Relaxed structures from a DFT study of a Si dangling bond (backed by three Si) near the interface of Al2O3 on Si(001)

They can include metastable forms and reference structures, such as a clean host or a free molecule. Learned potentials proposed many of the starting structures, and made any amorphous part.

A reaction's end (Al54H4O93Si104), relaxed in r2SCAN:
255
Lattice="10.8885 0 0 0 10.8885 0 0.0498 0.3116 31.9149" pbc="T T T"
O 1.463 4.238 0.029
O 4.073 7.096 0.116
Si 8.094 8.409 0.25
Si 8.385 2.581 0.532
Si 0.247 5.285 0.524
Si 5.153 5.922 0.536
Si 5.783 10.639 0.516
Si 10.688 0.398 0.68
Si 2.571 3.181 0.696
Si 3.039 8.229 0.696
H 6.944 9.54 0.658
Si 1.386 6.95 1.805
Si 6.889 6.996 1.784
Si 9.465 9.609 1.819
Si 6.881 1.384 1.858
Si 1.423 1.54 1.943
Si 9.574 4.157 1.871
Si 4.116 4.344 1.972
Si 4.255 9.657 2.024
Si 5.507 2.853 3.17
Si 8.205 5.582 3.154
Si 0.037 8.315 3.163
Si 8.213 0.085 3.298
Si 2.818 0.164 3.252
Si 0.011 2.844 3.315
Si 2.717 5.652 3.304
Si 5.589 8.261 3.325
Si 6.867 4.217 4.548
Si 4.157 1.533 4.603
Si 9.558 1.474 4.649
Si 1.386 4.242 4.635
Si 9.567 6.947 4.55
Si 4.129 6.965 4.641
Si 1.411 9.661 4.556
Si 6.884 9.637 4.691
Si 5.496 5.564 5.94
Si 0.064 0.119 5.957
Si 5.495 0.15 5.983
Si 2.77 2.874 5.966
Si 8.2 2.871 5.965
Si 0.026 5.606 5.967
Si 2.764 8.329 5.966
Si 8.251 8.276 5.999
Si 1.41 1.493 7.325
Si 6.855 1.513 7.348
Si 4.137 4.228 7.317
Si 9.563 4.233 7.329
Si 6.852 6.92 7.329
Si 1.408 6.961 7.33
Si 4.117 9.677 7.338
Si 9.606 9.66 7.336
Si 2.756 0.135 8.701
Si 8.237 0.138 8.687
Si 0.036 2.856 8.682
Si 5.482 2.88 8.689
Si 2.781 5.588 8.677
Si 8.211 5.58 8.704
Si 0.062 8.319 8.703
Si 5.488 8.3 8.682
Si 4.123 1.506 10.03
Si 1.406 4.226 10.026
Si 9.572 6.973 10.043
Si 6.869 9.662 10.036
Si 9.574 1.499 10.084
Si 6.851 4.222 10.063
Si 4.139 6.935 10.064
Si 1.398 9.669 10.089
Si 5.522 0.172 11.362
Si 2.747 2.843 11.382
Si 8.179 2.849 11.438
Si 0.046 5.607 11.367
Si 5.538 5.604 11.439
Si 2.764 8.287 11.419
Si 8.215 8.312 11.432
Si 0.032 0.132 11.472
Si 4.163 4.171 12.693
Si 9.541 4.285 12.708
Si 4.184 9.682 12.673
Si 1.405 1.514 12.806
Si 6.831 1.476 12.837
Si 1.382 6.927 12.782
Si 6.906 6.959 12.852
Si 9.521 9.674 12.85
Si 2.822 5.513 14.01
Si 10.843 2.935 14.059
Si 5.53 8.416 14.103
Si 2.854 10.985 14.062
Si 5.448 2.854 14.168
Si 8.273 5.565 14.23
Si 10.876 8.269 14.169
Si 8.149 0.139 14.279
Si 4.148 6.968 15.262
Si 1.441 4.186 15.367
Si 1.433 9.67 15.371
Si 9.496 1.653 15.525
Si 6.825 4.189 15.539
Si 4.097 1.466 15.563
Si 9.595 6.936 15.69
Si 6.763 9.676 15.724
Si 0.457 0.6 16.42
Si 2.157 2.279 16.576
Si 5.682 5.897 16.648
Si 2.67 8.134 16.619
Si 0.516 5.801 16.761
Si 7.95 2.724 17.049
Si 7.968 8.092 17.036
Si 5.586 0.426 17.102
O 1.572 7.012 17.167
O 6.847 6.894 17.299
O 6.96 1.379 17.517
H 0.144 0.311 17.848
H 4.884 5.353 17.764
O 3.596 8.718 17.795
O 2.197 2.353 18.24
O 0.427 5.034 18.207
O 8.512 8.747 18.405
O 8.283 3.348 18.478
O 5.184 0.373 18.74
Al 1.612 0.852 19.289
Al 1.063 3.628 19.251
O 1.505 10.028 19.281
Al 7.019 0.886 19.416
Al 3.738 8.269 19.455
O 8.781 0.611 19.606
O 2.506 4.672 19.589
O 5.441 7.624 19.593
O 0.341 2.053 19.682
O 5.428 4.7 19.826
Al 1.167 6.051 19.751
O 7.928 5.619 19.863
Al 8.647 9.636 19.939
Al 6.265 6.163 20.028
O 2.255 7.475 20.003
Al 7.63 3.781 20.15
O 10.697 7.21 20.095
O 6.581 2.297 20.322
O 6.906 10.164 20.324
Al 4.433 0.203 20.429
Al 0.863 8.783 20.358
O 2.889 1.049 20.517
Al 9.83 1.604 20.631
Al 3.911 4.429 20.572
O 0.283 4.682 20.578
Al 9.128 6.635 20.708
O 4.285 9.395 20.711
O 10.175 9.631 20.807
Al 6.029 8.706 20.981
O 8.087 8.111 21.094
O 9.072 3.137 21.166
O 4.136 3.037 21.628
O 6.109 6.63 21.781
O 5.229 0.732 21.932
O 10.619 0.934 22.045
O 3.413 5.501 21.998
Al 2.812 1.914 22.063
Al 5.852 2.502 22.07
O 6.932 4.061 22.058
Al 10.444 4.436 22.149
O 1.385 9.216 22.115
O 9.089 5.693 22.238
O 1.523 3.122 22.374
Al 10.647 10.038 22.52
O 6.223 9.14 22.748
Al 4.657 6.471 22.75
O 7.371 1.672 22.912
Al 8.212 8.447 22.897
Al 6.673 10.933 22.916
Al 8.329 3.122 22.977
Al 2.179 4.65 22.972
O 0.725 5.61 23.059
Al 7.229 5.579 23.103
O 10.003 8.307 23.184
O 2.181 0.901 23.341
O 3.987 7.965 23.27
O 8.357 10.22 23.26
Al 2.434 8.775 23.414
Al 0.427 1.808 23.518
O 10.073 3.172 23.451
O 5.297 2.734 23.968
O 5.492 5.574 23.984
Al 10.909 6.994 23.954
O 7.659 7.152 23.966
O 10.753 10.828 24.248
O 7.955 4.351 24.315
Al 4.988 9.181 24.284
O 2.998 4.128 24.42
O 5.744 10.832 24.511
O 1.471 7.847 24.579
Al 4.756 4.21 24.707
O 3.213 9.768 24.725
Al 9.14 10.487 24.847
Al 2.16 0.454 25.095
Al 5.085 1.429 25.095
O 1.046 2.064 25.302
O 10.251 6.164 25.362
Al 8.871 5.067 25.602
O 3.458 1.587 25.714
Al 7.404 7.683 25.657
O 5.715 8.294 25.656
O 8.561 9.05 25.712
Al 2.312 3.179 25.854
O 8.565 0.61 26.201
Al 2.005 8.444 26.203
O 1.441 10.228 26.435
O 4.49 4.351 26.485
O 1.849 4.934 26.528
O 7.72 6.1 26.456
O 5.889 2.031 26.564
O 9.876 4.228 26.819
O 3.475 7.446 26.769
Al 0.283 5.753 26.918
Al 3.384 5.711 27.065
Al 7.363 1.381 27.186
O 0.804 7.528 27.186
Al 5.192 8.115 27.428
Al 8.232 9.759 27.377
O 2.719 2.911 27.737
Al 4.725 2.874 27.668
O 7.253 8.295 27.686
Al 0.412 10.864 27.741
Al 9.685 2.985 28.005
O 9.943 9.727 27.97
O 7.973 2.656 28.185
Al 7.621 6.597 28.185
O 7.049 10.9 28.23
O 10.625 1.522 28.34
O 5.661 6.549 28.275
O 4.686 9.427 28.397
O 9.449 6.88 28.523
Al 10.647 8.134 28.491
O 0.526 5.226 28.684
O 4.423 1.362 28.751
Al 2.695 1.547 28.936
Al 1.912 4.196 28.903
O 3.318 5.284 28.85
O 1.805 10.938 28.926
O 5.602 3.779 28.951
Al 5.444 10.772 29.113
O 7.969 5.226 29.303
Al 5.004 5.403 29.421
Al 7.282 3.643 29.53
Al 9.821 5.41 29.621
O 9.921 3.515 29.696
O 1.653 2.686 29.908
O 0.588 8.565 29.889
Al 10.856 2.064 30.19
Al 1.416 9.935 30.368
O 5.626 11.001 30.849
O 0.409 0.417 31.029
O 5.535 5.537 31.037
O 7.538 3.147 31.147
O 10.302 6.017 31.171
H 3.441 2.863 31.535
O 2.648 9.602 31.481
O 9.782 1.958 31.88

A reaction's end (Al54H4O93Si104), relaxed in HSE06:
255
Lattice="10.8885 0 0 0 10.8885 0 0.0498 0.3116 31.9149" pbc="T T T"
O 1.431 4.224 0.082
O 4.054 7.099 0.144
Si 8.069 8.431 0.275
Si 8.382 2.586 0.541
Si 0.226 5.282 0.546
Si 5.139 5.93 0.545
Si 5.784 10.629 0.536
Si 10.681 0.42 0.688
Si 2.548 3.178 0.728
Si 3.018 8.227 0.718
H 6.931 9.544 0.775
Si 1.371 6.946 1.826
Si 6.873 7.005 1.802
Si 9.459 9.624 1.833
Si 6.875 1.389 1.867
Si 9.555 4.162 1.894
Si 1.405 1.545 1.978
Si 4.109 4.347 1.981
Si 4.238 9.66 2.038
Si 5.501 2.857 3.178
Si 8.189 5.591 3.17
Si 0.028 8.323 3.175
Si 8.207 0.095 3.31
Si 2.809 0.167 3.271
Si 10.885 2.854 3.337
Si 2.711 5.654 3.317
Si 5.576 8.268 3.339
Si 4.152 1.54 4.613
Si 1.38 4.248 4.649
Si 6.858 4.221 4.561
Si 9.558 6.955 4.559
Si 1.404 9.664 4.57
Si 9.547 1.481 4.666
Si 4.121 6.969 4.653
Si 6.877 9.645 4.699
Si 5.49 5.57 5.949
Si 0.059 0.125 5.965
Si 5.491 0.158 5.99
Si 2.766 2.88 5.974
Si 8.192 2.879 5.977
Si 0.02 5.616 5.974
Si 2.758 8.334 5.977
Si 8.245 8.284 6.006
Si 1.408 1.499 7.33
Si 4.133 4.233 7.324
Si 9.56 4.24 7.334
Si 6.848 6.926 7.334
Si 1.404 6.966 7.337
Si 4.115 9.683 7.343
Si 9.603 9.666 7.341
Si 6.85 1.519 7.356
Si 2.756 0.142 8.704
Si 8.237 0.146 8.69
Si 0.035 2.863 8.684
Si 5.479 2.887 8.694
Si 2.78 5.595 8.681
Si 8.21 5.588 8.706
Si 0.061 8.327 8.706
Si 5.488 8.308 8.684
Si 4.122 1.513 10.031
Si 1.407 4.231 10.026
Si 9.572 6.98 10.043
Si 6.871 9.668 10.036
Si 9.575 1.507 10.084
Si 6.851 4.23 10.063
Si 4.14 6.943 10.064
Si 1.399 9.677 10.09
Si 5.526 0.18 11.357
Si 2.748 2.85 11.382
Si 8.181 2.859 11.434
Si 0.051 5.615 11.362
Si 5.54 5.614 11.436
Si 2.767 8.296 11.417
Si 8.217 8.32 11.43
Si 0.035 0.141 11.47
Si 4.165 4.179 12.688
Si 9.546 4.293 12.699
Si 4.19 9.689 12.667
Si 1.409 1.521 12.807
Si 6.834 1.486 12.83
Si 1.387 6.933 12.776
Si 6.909 6.966 12.848
Si 9.526 9.682 12.844
Si 2.827 5.521 14.003
Si 10.845 2.943 14.051
Si 5.534 8.423 14.095
Si 2.865 10.996 14.055
Si 5.455 2.867 14.159
Si 8.283 5.574 14.219
Si 10.883 8.276 14.158
Si 8.155 0.149 14.265
Si 4.159 6.969 15.256
Si 1.442 4.194 15.355
Si 1.448 9.672 15.354
Si 9.502 1.658 15.512
Si 6.84 4.198 15.525
Si 4.106 1.479 15.553
Si 9.603 6.946 15.678
Si 6.774 9.688 15.707
Si 0.472 0.607 16.392
Si 2.158 2.288 16.558
Si 5.705 5.906 16.639
Si 2.679 8.135 16.608
Si 0.522 5.807 16.754
Si 7.959 2.729 17.037
Si 7.98 8.108 17.02
Si 5.603 0.439 17.084
O 1.573 7.019 17.138
O 6.858 6.918 17.273
O 6.974 1.385 17.5
H 0.163 0.317 17.821
H 4.931 5.351 17.765
O 3.589 8.71 17.796
O 2.176 2.36 18.22
O 0.442 5.048 18.204
O 8.521 8.761 18.388
O 8.286 3.348 18.467
O 5.202 0.384 18.719
Al 1.062 3.629 19.247
Al 1.61 0.857 19.282
O 1.485 10.037 19.29
Al 7.028 0.892 19.403
Al 3.728 8.266 19.454
O 8.784 0.609 19.604
O 2.496 4.668 19.608
O 5.426 7.608 19.62
O 0.344 2.054 19.684
O 5.404 4.703 19.831
Al 1.157 6.047 19.755
O 7.916 5.611 19.864
Al 8.645 9.634 19.93
O 2.241 7.477 19.998
Al 7.639 3.774 20.142
Al 6.255 6.15 20.055
O 10.688 7.204 20.098
O 6.583 2.299 20.31
O 6.908 10.167 20.305
Al 4.447 0.218 20.403
Al 0.852 8.782 20.358
O 2.901 1.06 20.495
Al 9.833 1.599 20.629
Al 3.9 4.427 20.588
O 0.273 4.676 20.573
Al 9.118 6.631 20.705
O 4.286 9.412 20.683
O 10.163 9.622 20.813
Al 6.023 8.724 20.965
O 8.074 8.106 21.084
O 9.069 3.128 21.158
O 4.137 3.032 21.637
O 6.116 6.604 21.801
O 5.234 0.733 21.914
O 10.615 0.924 22.041
O 3.412 5.494 22.018
Al 2.816 1.901 22.055
Al 5.857 2.499 22.062
O 6.934 4.052 22.057
Al 10.438 4.438 22.144
O 1.373 9.2 22.117
O 9.086 5.69 22.232
O 1.535 3.111 22.383
Al 10.641 10.03 22.521
O 6.214 9.139 22.731
Al 4.661 6.464 22.762
O 7.367 1.668 22.908
Al 8.204 8.441 22.889
Al 6.666 10.93 22.908
Al 8.328 3.119 22.967
Al 2.175 4.64 22.983
O 0.721 5.601 23.056
Al 7.226 5.572 23.102
O 9.994 8.3 23.187
O 2.174 0.882 23.323
O 3.985 7.963 23.261
O 8.345 10.211 23.259
O 10.074 3.164 23.433
Al 2.427 8.762 23.411
Al 0.432 1.803 23.503
Al 10.906 6.987 23.95
O 5.296 2.731 23.972
O 5.491 5.566 23.995
O 7.654 7.149 23.962
O 10.743 10.82 24.244
O 7.967 4.35 24.308
Al 4.981 9.176 24.277
O 2.99 4.142 24.444
O 5.728 10.826 24.493
O 1.469 7.833 24.576
Al 4.754 4.202 24.71
O 3.2 9.751 24.721
Al 9.133 10.473 24.842
Al 2.148 0.44 25.08
Al 5.084 1.422 25.09
O 1.052 2.053 25.286
O 10.268 6.147 25.361
Al 8.878 5.064 25.597
O 5.712 8.295 25.65
O 3.452 1.568 25.682
Al 7.4 7.68 25.652
O 8.561 9.038 25.705
Al 2.332 3.144 25.849
O 8.54 0.584 26.199
Al 2.006 8.438 26.197
O 7.732 6.102 26.448
O 1.444 10.223 26.438
O 4.506 4.343 26.486
O 5.879 2.007 26.571
O 1.857 4.891 26.603
O 9.874 4.224 26.818
O 3.476 7.437 26.762
Al 0.28 5.749 26.927
Al 3.412 5.704 27.067
Al 7.357 1.366 27.195
O 0.805 7.522 27.183
Al 5.2 8.114 27.427
Al 8.232 9.758 27.364
O 2.763 2.877 27.716
Al 4.74 2.869 27.684
O 7.252 8.29 27.672
Al 0.419 10.861 27.749
Al 9.68 2.984 28.006
O 9.943 9.728 27.95
O 7.971 2.648 28.181
Al 7.627 6.595 28.175
O 7.056 10.889 28.242
O 10.627 1.524 28.335
O 5.665 6.543 28.267
O 4.701 9.42 28.402
O 9.447 6.888 28.53
Al 10.644 8.14 28.48
O 0.514 5.233 28.689
O 4.439 1.357 28.784
Al 1.914 4.201 28.805
O 3.334 5.273 28.84
Al 2.71 1.55 28.945
O 1.808 10.95 28.937
O 5.617 3.779 28.96
Al 5.455 10.758 29.131
O 7.974 5.228 29.295
Al 5.013 5.401 29.422
Al 7.3 3.643 29.533
Al 9.823 5.415 29.627
O 9.911 3.513 29.693
O 1.657 2.716 29.864
O 0.572 8.602 29.871
Al 10.874 2.082 30.18
Al 1.408 9.951 30.378
O 5.65 10.964 30.868
O 0.42 0.45 31.042
O 5.52 5.561 31.041
O 7.542 3.163 31.156
O 10.294 6.008 31.185
O 2.616 9.593 31.506
H 3.389 2.845 31.559
O 9.782 1.975 31.892
